With r2SCAN+rVV10, we obtain for the reaction MoCl5 → MoCl4* + Cl* at a full inhibitor layer of (dimethylamino)trimethylsilane (bound by SiMe3(NMe2) → SiC5H14N* + ½ H2; 1.9 per nm²), less one molecule per cell, on bare Ru(0001) (1.57 nm² cell) a Bader charge of the reacting Ru atom at the transition state of 0.08 e, a Bader charge of the reacting Mo atom at the transition state of 1.34 e and a Bader charge of the reacting Cl atom at the transition state of -0.51 e.